Simulation summary

When trigonal Zr4CN3(11-20) [#164] (slab thickness = 4.8 Å) is calculated with GGA-PBEsol, the work function is 3.50 eV. We ran HSE on monoclinic Zr3C2O(010) [#12] (slab thickness = 4.9 Å) and found that its work function is 2.77 eV. We ran GGA-PBEsol on rhombohedral CrIr2Pd [#166] and found that its density of states within about 0.2 eV of the Fermi level is 0.869 states/eV per atom and its mean Fermi velocity is 4.824 10⁵ m/s. We ran r2SCAN+D3(BJ) on As_Se in trigonal WMoS3Se [#164] (sublattice concentration 1/6) (remark: doubtful) and found that its net spin moment of the cell is 0.343 μB and its largest spin moment on one atom is 0.059 μB. We ran r²SCAN on tetragonal Sn3Ge2Si(100) [#119] (4.3 Å slab, dangling bonds saturated with H) and found that its ionization potential is 5.05 eV. We ran GGA-PBEsol on Pb substituting for Ta in TaW [P4/nmm] (1 in 16) and found that its substitution energy is 2.49 eV. When Cu_Pt in tetragonal Sc3Pt2Au [#123] (sublattice concentration 1/8) is calculated with HSE, the density of states within about 0.4 eV of the Fermi level is 0.457 states/eV per atom. When tetragonal HfTi4N4(001) [#87] (slab thickness = 6.3 Å) is calculated with EV93, the work function is 2.17 eV. We ran PET-OMat-S (machine-learned potential) on rhombohedral HfZr3Ir2Ga6 [#160] and found that its shear modulus (Hill average) is 69.70 GPa, its Young's modulus (Hill average) is 179.3 GPa, its highest zone-centre vibration of the computed cell is 293.3 cm⁻¹, its energy of mixing from Hf2IrGa3 and Zr2IrGa3 in the R-3m structure is 0.520 meV/atom, its Poisson's ratio (Hill average) is 0.286 and its longitudinal speed of sound in a polycrystal is 4.779 km/s. When hexagonal Hf3PtAl3Ge2 [#189] is calculated with SevenNet-0 (machine-learned potential), the formation energy is -0.74 eV/atom. We ran GGA-PBEsol on Zn_Al (site 4 of 4) in trigonal InAl2P3 [#156] (sublattice concentration 1/16) (remark: doubtful: the moment doesn't fit the electron count, so bands are partly filled on this k-mesh) and found that its calculated widest gap near the Fermi level is 1.176 eV and its calculated gap between filled and empty levels is 0.000 eV. When a neutral Ti-on-Ge antisite in TiGeO4 [P21212] (24-atom cell, from the pure elements) is calculated with HSE, the formation energy is -4.74 eV. When trigonal Ca2SnTe3(11-20) [#164] (slab thickness = 13.4 Å) is calculated with r2SCAN+SOC, the ionization potential is 4.37 eV. We ran HSE12 on LiNbO3-type LiReO3(11-20) (slab thickness = 5.1 Å) (remark: doubtful: it includes the strain energy of another functional's geometry) and found that its surface energy is 0.98 J/m2. When the (100) surface of YTi2Rh2 [I4/mmm] (4.2 Å film) is calculated with HSE, the density of states within about 0.2 eV of the Fermi level is 0.798 states/eV per atom. When Gd2C3 [I-43d] is calculated with HSE, the density of states within about 0.4 eV of the Fermi level is 0.287 states/eV per atom, the spin polarisation near the Fermi level is -28.17 % and the largest spin moment on one atom is 7.018 μB.